Simulation summary

GGA-PBEsol run on InAl4P4Sb (R3m) finished: elastic stiffness coefficient c33 = 144.2 GPa, elastic stiffness coefficient c44 = 31.83 GPa, Poisson's ratio (Voigt–Reuss–Hill average) = 0.281, HV (empirical estimate) = 5.687 GPa, polycrystalline longitudinal sound velocity = 6.047 km/s, polycrystalline shear wave velocity = 3.335 km/s
GGA-PBEsol run on CN3NbTi3 (R3m) finished: elastic stiffness coefficient c33 = 524.0 GPa, elastic stiffness coefficient c44 = 221.9 GPa, Poisson's ratio (Voigt–Reuss–Hill average) = 0.229, polycrystalline longitudinal sound velocity = 9.552 km/s, polycrystalline shear wave velocity = 5.667 km/s, Debye temperature ΘD from the average sound velocity = 874.4 K
GGA-PBEsol run on CdCu2S4Ti (I-42m) finished: elastic stiffness coefficient c33 = 100.3 GPa, elastic stiffness coefficient c44 = 20.73 GPa, Poisson's ratio (Voigt–Reuss–Hill average) = 0.397, polycrystalline longitudinal sound velocity = 4.930 km/s, polycrystalline shear wave velocity = 2.041 km/s, Debye temperature ΘD from the average sound velocity = 255.5 K
HSE run on Al2CaCu2Sc (P-3m1) finished: elastic stiffness coefficient c33 = 92.88 GPa, elastic stiffness coefficient c44 = 29.50 GPa, Poisson's ratio (Voigt–Reuss–Hill average) = 0.222, polycrystalline longitudinal sound velocity = 5.592 km/s, polycrystalline shear wave velocity = 3.344 km/s, Debye temperature ΘD from the average sound velocity = 408.7 K
GGA-PBEsol run on Ge2Ir2MgY (P-3m1) finished: elastic stiffness coefficient c33 = 169.5 GPa, elastic stiffness coefficient c44 = 56.46 GPa, Poisson's ratio (Voigt–Reuss–Hill average) = 0.306, polycrystalline longitudinal sound velocity = 4.414 km/s, polycrystalline shear wave velocity = 2.332 km/s, Debye temperature ΘD from the average sound velocity = 300.9 K
GGA-PBEsol run on Al3AuCu2Zr3 (P-62m) finished: elastic stiffness coefficient c33 = 205.4 GPa, elastic stiffness coefficient c44 = 96.96 GPa, Poisson's ratio (Voigt–Reuss–Hill average) = 0.272, polycrystalline longitudinal sound velocity = 5.617 km/s, polycrystalline shear wave velocity = 3.145 km/s, Debye temperature ΘD from the average sound velocity = 406.1 K
HSE run on Co3GaSc2 (R-3m) finished: elastic stiffness coefficient c33 = 267.6 GPa, elastic stiffness coefficient c44 = 40.37 GPa, Poisson's ratio (Voigt–Reuss–Hill average) = 0.340, polycrystalline longitudinal sound velocity = 5.706 km/s, polycrystalline shear wave velocity = 2.807 km/s, Debye temperature ΘD from the average sound velocity = 390.7 K
GGA-PBEsol run on AlCo6P4 (P-6m2) finished: elastic stiffness coefficient c33 = 322.2 GPa, elastic stiffness coefficient c44 = 79.19 GPa, Poisson's ratio (Voigt–Reuss–Hill average) = 0.330, polycrystalline longitudinal sound velocity = 7.151 km/s, polycrystalline shear wave velocity = 3.600 km/s, Debye temperature ΘD from the average sound velocity = 542.3 K
GGA-PBEsol run on HfTi5C6 (P-3m1) finished: elastic stiffness coefficient c33 = 488.4 GPa, elastic stiffness coefficient c44 = 198.5 GPa, Poisson's ratio (Voigt–Reuss–Hill average) = 0.213, polycrystalline longitudinal sound velocity = 8.800 km/s, polycrystalline shear wave velocity = 5.316 km/s, Debye temperature ΘD from the average sound velocity = 804.4 K
GGA-PBEsol run on Ba2NaO4Sc (P4/mmm) finished: elastic stiffness coefficient c33 = 126.8 GPa, elastic stiffness coefficient c44 = 5.17 GPa, Poisson's ratio (Voigt–Reuss–Hill average) = 0.352
GGA-PBEsol run on Al2Au2CuHf2Zn (P-4m2) finished: elastic stiffness coefficient c33 = 172.1 GPa, elastic stiffness coefficient c44 = 40.22 GPa, Poisson's ratio (Voigt–Reuss–Hill average) = 0.399, polycrystalline longitudinal sound velocity = 3.975 km/s, polycrystalline shear wave velocity = 1.628 km/s, Debye temperature ΘD from the average sound velocity = 215.7 K
GGA-PBEsol run on VMo4 (R-3m) finished: elastic stiffness coefficient c33 = 398.3 GPa, elastic stiffness coefficient c44 = 142.0 GPa, direction-averaged ωp = 7.344 eV, in-plane Drude plasma frequency = 7.341 eV, intraband plasma frequency ωp (E ∥ c) = 7.349 eV, product of resistivity and electron mean free path, averaged over directions = 7.176 10⁻¹⁶ Ω m²
GGA-PBEsol run on Mg3RuSc2 (P4/mmm) finished: elastic stiffness coefficient c33 = 57.70 GPa, elastic stiffness coefficient c44 = 49.04 GPa, Poisson's ratio (Voigt–Reuss–Hill average) = 0.260, polycrystalline longitudinal sound velocity = 5.377 km/s, polycrystalline shear wave velocity = 3.064 km/s, Debye temperature ΘD from the average sound velocity = 370.0 K
HSE run on HfRu2P2 (I4/mmm) finished: elastic stiffness coefficient c33 = 444.6 GPa, elastic stiffness coefficient c44 = 82.53 GPa, Poisson's ratio (Voigt–Reuss–Hill average) = 0.299, polycrystalline longitudinal sound velocity = 6.220 km/s, polycrystalline shear wave velocity = 3.330 km/s, Debye temperature ΘD from the average sound velocity = 456.2 K
GGA-PBEsol run on TiTaNbRu3 (P4mm) finished: elastic stiffness coefficient c33 = 341.2 GPa, elastic stiffness coefficient c44 = 87.55 GPa, direction-averaged ωp = 4.682 eV, in-plane Drude plasma frequency = 4.792 eV, intraband plasma frequency ωp (E ∥ c) = 4.456 eV, product of resistivity and electron mean free path, averaged over directions = 9.055 10⁻¹⁶ Ω m²
HSE run on CN2Nb6 (P312) finished: elastic stiffness coefficient c33 = 494.6 GPa, elastic stiffness coefficient c44 = 153.1 GPa, Poisson's ratio (Voigt–Reuss–Hill average) = 0.273, polycrystalline longitudinal sound velocity = 7.644 km/s, polycrystalline shear wave velocity = 4.274 km/s, Debye temperature ΘD from the average sound velocity = 596.6 K
GGA-PBEsol run on MnNb4 (I4/m) finished: elastic stiffness coefficient c33 = 316.8 GPa, elastic stiffness coefficient c44 = 37.43 GPa, Poisson's ratio (Voigt–Reuss–Hill average) = 0.392, polycrystalline longitudinal sound velocity = 5.444 km/s, polycrystalline shear wave velocity = 2.299 km/s, Debye temperature ΘD from the average sound velocity = 306.5 K
GGA-PBEsol run on CdF6LiRb (P312) finished: elastic stiffness coefficient c33 = 33.74 GPa, elastic stiffness coefficient c44 = 11.80 GPa, Poisson's ratio (Voigt–Reuss–Hill average) = 0.350, polycrystalline longitudinal sound velocity = 3.200 km/s, polycrystalline shear wave velocity = 1.535 km/s, Debye temperature ΘD from the average sound velocity = 200.3 K
HSE03 run on CaNi2PdZn2 (P-3m1) finished: elastic stiffness coefficient c33 = 86.17 GPa, elastic stiffness coefficient c44 = 23.39 GPa, Poisson's ratio (Voigt–Reuss–Hill average) = 0.313, polycrystalline longitudinal sound velocity = 4.282 km/s, polycrystalline shear wave velocity = 2.234 km/s, Debye temperature ΘD from the average sound velocity = 293.7 K
GGA-PBEsol run on Rh2Sc3 (P-3m1) finished: elastic stiffness coefficient c33 = 138.8 GPa, elastic stiffness coefficient c44 = 49.38 GPa, direction-averaged ωp = 3.834 eV, in-plane Drude plasma frequency = 3.438 eV, intraband plasma frequency ωp (E ∥ c) = 4.522 eV, product of resistivity and electron mean free path, averaged over directions = 13.91 10⁻¹⁶ Ω m²
GGA-PBEsol run on ordered W0.5Mo0.5Ge0.5Si1.5 (P4/mmm) finished: elastic stiffness coefficient c33 = 488.3 GPa, elastic stiffness coefficient c44 = 195.8 GPa, Poisson's ratio (Voigt–Reuss–Hill average) = 0.170, polycrystalline longitudinal sound velocity = 7.196 km/s, polycrystalline shear wave velocity = 4.536 km/s, Debye temperature ΘD from the average sound velocity = 621.2 K
GGA-PBEsol run on HfO6Pt2 (P-31m) finished: elastic stiffness coefficient c33 = 217.8 GPa, elastic stiffness coefficient c44 = 140.2 GPa, Poisson's ratio (Voigt–Reuss–Hill average) = 0.317, polycrystalline longitudinal sound velocity = 5.704 km/s, polycrystalline shear wave velocity = 2.951 km/s, Debye temperature ΘD from the average sound velocity = 439.2 K
GGA-PBEsol run on EuPtSn2Si (I4mm) finished: elastic stiffness coefficient c33 = 130.3 GPa, elastic stiffness coefficient c44 = 33.85 GPa, largest atomic spin magnetic moment = 6.826 Bohr magnetons, Poisson's ratio (Voigt–Reuss–Hill average) = 0.333, polycrystalline longitudinal sound velocity = 3.747 km/s, polycrystalline shear wave velocity = 1.873 km/s
GGA-PBEsol run on Ga2MgSrZn (I-4m2) finished: elastic stiffness coefficient c33 = 87.94 GPa, elastic stiffness coefficient c44 = 38.52 GPa, Poisson's ratio (Voigt–Reuss–Hill average) = 0.230, polycrystalline longitudinal sound velocity = 4.399 km/s, polycrystalline shear wave velocity = 2.605 km/s, Debye temperature ΘD from the average sound velocity = 309.4 K
GGA-PBEsol run on CoPdSi4 (R-3m) finished: elastic stiffness coefficient c33 = 242.0 GPa, elastic stiffness coefficient c44 = 50.20 GPa, direction-averaged ωp = 4.971 eV, in-plane Drude plasma frequency = 5.216 eV, intraband plasma frequency ωp (E ∥ c) = 4.440 eV, product of resistivity and electron mean free path, averaged over directions = 17.64 10⁻¹⁶ Ω m²
GGA-PBEsol run on Al2C2HfV3 (P3m1) finished: elastic stiffness coefficient c33 = 304.8 GPa, elastic stiffness coefficient c44 = 138.6 GPa, Poisson's ratio (Voigt–Reuss–Hill average) = 0.200, polycrystalline longitudinal sound velocity = 7.128 km/s, polycrystalline shear wave velocity = 4.365 km/s, Debye temperature ΘD from the average sound velocity = 613.5 K
HSE run on Mg2PbPtSr (I4mm) finished: elastic stiffness coefficient c33 = 70.70 GPa, elastic stiffness coefficient c44 = 15.66 GPa, Poisson's ratio (Voigt–Reuss–Hill average) = 0.377, polycrystalline longitudinal sound velocity = 3.113 km/s, polycrystalline shear wave velocity = 1.385 km/s, Debye temperature ΘD from the average sound velocity = 158.1 K
GGA-PBEsol run on CuRhSi2Ti (I-4m2) finished: elastic stiffness coefficient c33 = 333.8 GPa, elastic stiffness coefficient c44 = 68.30 GPa, direction-averaged ωp = 2.839 eV, in-plane Drude plasma frequency = 2.800 eV, intraband plasma frequency ωp (E ∥ c) = 2.916 eV, product of resistivity and electron mean free path, averaged over directions = 20.83 10⁻¹⁶ Ω m²
GGA-PBEsol run on SZr2 (P63/mmc) finished: elastic stiffness coefficient c33 = 271.3 GPa, elastic stiffness coefficient c44 = 76.70 GPa, Poisson's ratio (Voigt–Reuss–Hill average) = 0.287, polycrystalline longitudinal sound velocity = 5.959 km/s, polycrystalline shear wave velocity = 3.258 km/s, Debye temperature ΘD from the average sound velocity = 400.4 K
GGA-PBEsol run on La2N2Zn (I4/mmm) finished: elastic stiffness coefficient c33 = 188.4 GPa, elastic stiffness coefficient c44 = 64.62 GPa, direction-averaged ωp = 4.556 eV, in-plane Drude plasma frequency = 3.774 eV, intraband plasma frequency ωp (E ∥ c) = 5.812 eV, product of resistivity and electron mean free path, averaged over directions = 15.12 10⁻¹⁶ Ω m²
DFT-LDA run on GaGe2Y (P4/mmm) finished: elastic stiffness coefficient c33 = 116.0 GPa, elastic stiffness coefficient c44 = 45.81 GPa, Poisson's ratio (Voigt–Reuss–Hill average) = 0.303, polycrystalline longitudinal sound velocity = 4.458 km/s, polycrystalline shear wave velocity = 2.368 km/s, Debye temperature ΘD from the average sound velocity = 297.5 K
rVV10 run on MoSe3TeTi (P3m1) finished: elastic stiffness coefficient c33 = 52.10 GPa, elastic stiffness coefficient c44 = 8.47 GPa, Poisson's ratio (Voigt–Reuss–Hill average) = 0.291